formula  symmetry  case  method  remark  result
W(110) surface, no adsorbates or surface termination groups  -  reaction WF4* → WF3* + F* (further dissociation; following WF6 → WF5* + F* and then WF5* → WF4* + F*; the grafted W is bonded to four W of the surface), surface supercell of 1.13 nm²  RPBE//r2SCAN+rVV10  not checked against measurements  reaction energy ΔE -0.19 eV; reaction energy for forming the product at the most favorable site found -0.31 eV
Mo(OH)2F4 + H2O → Mo(OH)3F3 + HF (gas-phase protonolysis)  -  -  r2SCAN-D4//ωB97X-D3(BJ)  the same calculation in ωB97M-V missed its lab check on transition metals' reaction enthalpies  enthalpy of reaction at 298 K 21.5 kJ mol⁻¹
baddeleyite-type HfO2  -  Al–Ta complex (Al_Hf–Ta_Hf), charge state 0  DFT-r2SCAN  such values missed their lab check  initial-state ΔEB(O 1s) w.r.t. perfect crystal (one atom at r = 2.9 Å from defect center, higher-valued of 2 site types at this r) -0.03 eV; initial-state O 1s core-level binding-energy shift relative to the perfect crystal (single atom 3.1 Å from the defect center, lower value of the 2 inequivalent sites at that distance) -0.23 eV; initial-state ΔEB(O 1s) w.r.t. perfect crystal (one atom at r = 3.1 Å from defect center, higher-valued of 2 site types at this r) 0.39 eV; initial-state O 1s BE shift vs. pristine bulk (one atom, 3.2 Å from defect center) 0.16 eV; initial-state O 1s BE shift vs. pristine bulk (one atom, 3.7 Å from defect center) -0.19 eV; initial-state O 1s BE shift vs. pristine bulk (one atom, 3.8 Å from defect center) 0.22 eV
m-ZrO2  -  Mn-on-Zr substitution, charge +1, spin 2, about C1 symmetry, nucleus: Zr with 7 O at 2.04 to 2.28 Å, 3.14 Å from the atom with the most spin  r2SCAN on HSE06 geometries  not checked against measurements  e²qQ/h (⁹¹Zr) -21.5 MHz
atomic H adsorbed on Si-terminated tetragonal WSi2(112) precovered with 9.6 H per nm²  -  1.24 nm² cell  optB88-vdW//rev-vdW-DF2  the same calculation in rev-vdW-DF2 missed its lab check on clean surfaces; the layer rearranges into a higher form than its reference, and a lower one may exist  formation energy w.r.t. H2 gas 0.02 eV; change in adsorbate binding energy from the clean surface (positive = weakened, negative = strengthened) 0.60 eV
gaseous ClCO  -  name: chloroformyl radical  binary-encounter-Bethe (BEB) theory on G0W0 levels//ωB97X-D3(BJ)  not checked against measurements  electron energy at the ionization cross section maximum 82 eV
Rh(CH2CHCH2)3 + CH3CH2OH → Rh(CH2CHCH2)2(CH3CH2O) + CH3CHCH2 (gas-phase protonolysis)  -  -  transition-state theory with Eckart tunneling on r2SCAN-D4//ωB97X-D3(BJ)  the same calculation in ωB97M-V missed its lab check on rates  log₁₀ of the second-order rate constant (cm³ molecule⁻¹ s⁻¹) in the infinite-pressure limit at 100 °C -19.7; log₁₀ of the second-order rate constant (cm³ molecule⁻¹ s⁻¹) in the infinite-pressure limit at 200 °C -18.8; log₁₀ of the second-order rate constant (cm³ molecule⁻¹ s⁻¹) in the infinite-pressure limit at 300 °C -18.2; log₁₀ of the second-order rate constant (cm³ molecule⁻¹ s⁻¹) in the infinite-pressure limit at 400 °C -17.8
TiO2 in non-crystalline form  -  reaction Ti-O + CH3OH → Ti-OCH3 + H-O of one molecule with one Ti-O bond, attack on Ti bonded to 6 O, cleaving one typical 1.95 Å bond to O that links 3 Ti, at 107° and 135° to that bond  rev-vdW-DF2 on r2SCAN+rVV10 geometries  the same calculation in r2SCAN+rVV10 missed its lab check on reaction energies; a learned potential made the glass; other bonds change too; the search is unsure in glasses with a metal; the attacked bond doesn't fully break  product-state energy with the free molecule plus empty glass as the zero of energy (negative = more stable) 2.73 eV
splitting of the silicon–nitrogen bond of SiF2-NH in the SiF2NH(SiH2NH) ring, a molecular model of silicon nitride, on reaction with HF2⁻ in water  -  associative alternative to the lowest reaction path identified, at 1 M etchant with 3 more explicit waters  ωB97M-V/SMD//B3LYP-D4  this method missed its lab check; ωB97M-V's Si-N barriers are far below those from measured etch rates  activation free energy at 25 °C (largest rise from the reactants or any earlier minimum) 26.5 kJ mol⁻¹
amorphous Ga-Zn oxide (Ga:Zn = 1:2)  -  Ga atom (neighbours O at 1.83, 1.90 and 1.91 Å; nearest metal Ga at 3.12 Å; 1.72 Å from the defect) with the most spin in its sphere at an O vacancy holding one H (charge 0; as H on metal; the missing O was bonded to 3 Ga; nearest metals Ga at 1.7 Å, Ga at 1.9 Å, Ga at 2.3 Å, Zn at 3.4 Å and Zn at 3.7 Å)  LAK on r2SCAN geometries  not checked against measurements; a learned potential made the glass; it may ionize in a larger cell; the isotropic part lacks core polarization; this form is never the stable one in HSE06  A_iso(⁶⁹Ga) 3255 MHz; principal hyperfine parameter Aii(⁶⁹Ga), smallest by absolute value 3187 MHz; principal ⁶⁹Ga hyperfine coupling constant of intermediate magnitude 3189 MHz; largest-magnitude principal value of the ⁶⁹Ga hyperfine tensor 3390 MHz
the aqueous cleavage of the P-O bond of PO(OH)2-OPO(OH)2 (a cluster model of phosphosilicate glass) by F⁻  -  3 further explicit waters, etchant at 1 mol/L, associative path  ωB97M-V/SMD//B3LYP-D4  this method missed its lab check  continuum solvation term of the activation Gibbs energy ΔG‡ at 25 °C -22.6 kJ mol⁻¹; zero-point correction to the Gibbs free energy barrier at 25 °C 4.7 kJ mol⁻¹; thermal enthalpy term ΔH‡_therm of the Gibbs energy of activation at 25 °C -1.8 kJ mol⁻¹; −TΔS contribution to ΔG‡ at 25 °C 5.4 kJ mol⁻¹
CH3OH* → CH2OH* + H* on Ru(0001) with 1.9 chd per nm²  -  1.59 nm² cell, chd: 1,3-cyclohexadiene  RPBE//rev-vdW-DF2  -  reverse reaction barrier with respect to separately adsorbed products 0.97 eV
the reaction Ir(CH3C(O)CHC(CH2)O)(acac)* → Ir(acac)* + CH3C(O)CHC(CH2)O* on Ir(100)  -  acac: acetylacetonate  rev-vdW-DF2  the barrier may be far too high, as the path may not begin at the reactant's lowest pose  transition-state Ir–O bond length for the bond being broken 2.97 Å; ν_imag of the transition state (magnitude, slab frozen) 87 1/cm; net QTAIM charge on the adsorbate in the transition state -0.39 e; ZPVE correction to the forward barrier height 0.01 eV
amorphous In-Ga oxide (In:Ga = 3:1)  -  In atom (neighbours O at 2.06, 2.13, 2.14 and 2.32 Å; H at 1.95 Å; nearest metal In at 3.33 Å; 1.95 Å from the defect) at interstitial H (charge -1; as H on metal; nearest metals In at 2.0 Å, In at 2.1 Å, In at 2.1 Å, In at 2.4 Å and In at 4.0 Å)  DFT-r2SCAN  not checked against measurements; a learned potential made the glass; usually not the lowest form at this charge; without the cell's charged background, about 0.2 eV higher per unit of positive charge; with the core hole its sign may differ  In 1s BE shift (initial state only) vs. mean In BE of the defect-free film 0.40 eV; In 1s binding energy shift in the initial-state approximation, relative to the same atom without the defect 0.00 eV
amorphous Ga-Zn-O with Ga:Zn = 5:1  -  Ga atom (bonded to 5 O; 3.73 Å from the defect) at an O vacancy holding one H (charge +1; as H on metal; the missing O was bonded to 3 Ga; nearest metals Ga at 1.8 Å, Ga at 1.8 Å, Ga at 2.0 Å, Zn at 2.9 Å and Ga at 3.0 Å)  DFT-r2SCAN  such values missed their lab check; a learned potential made the glass  gallium-71 quadrupolar coupling C_Q -17.3 MHz; η (EFG) 0.71
SiCl4 adsorbed on Si-terminated NiSi2(111) precovered with 13.0 Si per nm²  -  1.15 nm² cell  r2SCAN+rVV10//rev-vdW-DF2  the same calculation in rev-vdW-DF2 missed its lab check on clean surfaces  adsorption energy, with more negative values meaning stronger binding -0.46 eV; change in adsorbate binding energy from the clean surface (positive = weakened, negative = strengthened) -0.04 eV
Aurivillius-phase SrBi2Ta2O9  Cmc2_1  Ce-on-Ta substitution, chemical potentials referenced to the elemental phases  DFT-HSE06  a hybrid suits this metal reservoir poorly; not checked against measurements  defect formation enthalpy with the Fermi energy at midgap 0.92 eV; most stable charge state with the Fermi level at midgap -1 e; charge-state +1 formation energy (EF at the VB maximum) 0.58 eV; charge-state -1 formation energy (EF at the VB maximum) 2.80 eV
quartz (SiO2)  P3_221  P–P complex (P_Si–P_Si), net spin moment: 0 μB for charge +2, 1 μB for charge +1  DFT-r2SCAN  one charge is never the lowest (negative U); the pair isn't bound at some charges; one vibration describes it poorly; such values missed their lab check  Huang–Rhys factor S for relaxation in charge state +2 from the geometry of charge state +1 89; ħω_eff, charge state q = +2, along the +2/+1 configuration coordinate 38 meV; ħω_eff, charge state q = +1, along the +2/+1 configuration coordinate 34 meV
4H-SiC  P6_3mc  B–S complex (B_Si–S_C), lowest-energy configuration for each charge state  DD-r2SCAN  not checked against measurements  algebraically smallest eigenvalue of Pij, the elastic dipole tensor, in the 0 charge state (positive if the crystal expands) 3.0 eV; P2 (q = 0), elastic dipole tensor eigenvalue with P1 ≤ P2 ≤ P3 (positive for expansion) 4.2 eV; maximum eigenvalue of the elastic dipole tensor Pij for q = 0 (positive = expansive) 7.2 eV
hydroxylated hexagonal La2O3(0001) with a surface OH concentration of 10.0 × 10¹⁴ cm⁻²  -  Cl atom (in AlClHO; bonded to Al; accepting an H bond from O) of the adsorbed product of the step O-AlMeCl* + H2O → O-AlCl(OH)* + CH4 (earlier: AlMe2Cl monomer binds at O-H and loses Me as CH4), areal coverage of 0.83 per square nanometer  r2SCAN+rVV10  one of several forms of this termination; the surface is metastable, as it has a lower form; the product may have lower forms  Cl–Al bond length 2.20 Å; H···A contact length of the accepted hydrogen bond (D = O) 2.56 Å; height relative to the topmost heavy atom of the surface before adsorption 2.2 Å
hydroxylated cubic bixbyite In2O3(111) with 3.4 bridging OH groups per nm²  -  reaction O-H* + Zr(NMe2)4 → O-Zr(NMe2)3* + HNMe2 (first ligand exchange), surface supercell of 1.78 nm²  rev-vdW-DF2//r2SCAN+rVV10  not checked against measurements  adsorption energy of the reactant before it reacts (negative values mean binding) -1.80 eV; energy change on going from the separated reactants to the separated products -1.52 eV; ΔE_rxn from the separated reactants to the adsorbed products, prior to desorption -2.22 eV; energy required to desorb the gaseous product 0.70 eV
orthorhombic Mo2C  Pbcn  Sb-on-C substitution, chemical-potential range limited by precipitation of the pure elements or by vacancies forming spontaneously, without other compounds as competing phases  PBEsol on r2SCAN geometries  not checked against measurements  solution energy of Sb under Mo-rich conditions, relative to bulk Sb 6.62 eV; solution energy of Sb under C-rich conditions, relative to bulk Sb 7.22 eV
amorphous In-Zn-O with In:Zn = 1:2  -  H atom (neighbours Zn at 1.68 Å (which has 3 O), In at 1.86 Å (4 O); nearest O at 2.72 and 2.79 Å) at an O vacancy holding two H (charge 0; as two H on metals; the missing O was bonded to 2 In and 1 Zn; nearest metals Zn at 1.8 Å, In at 1.9 Å, In at 2.4 Å, In at 3.1 Å and Zn at 3.6 Å)  HSE06 on r2SCAN geometries  such values missed their lab check, which had only other elements; a learned potential made the glass  C_Q (e²qQ/h) of ²H 0.052 MHz; η (EFG) 0.77
SnCl4 + H2O2 → Sn(OOH)Cl3 + HCl (gas-phase protonolysis)  -  -  ωB97M-V//ωB97X-D3(BJ)  -  enthalpy of reaction at 298 K 56.2 kJ mol⁻¹; ΔrG(100 °C, 1 bar) 53.9 kJ mol⁻¹; ΔrG(200 °C, 1 bar) 53.4 kJ mol⁻¹; ΔrG(300 °C, 1 bar) 52.8 kJ mol⁻¹; ΔrG(400 °C, 1 bar) 52.0 kJ mol⁻¹